{"compound": "NaCl-type GdBi", "system": "(001) slab, t_film = 15.7 Å", "method": "WC", "remark": "doubtful: the average over energy may be far from the value at the Fermi level itself, and can even change the other way", "DOS within ~0.2 eV of E_F [states/eV per atom]": 0.261, "electron spin polarization in an energy window around E_F [%]": -30.52}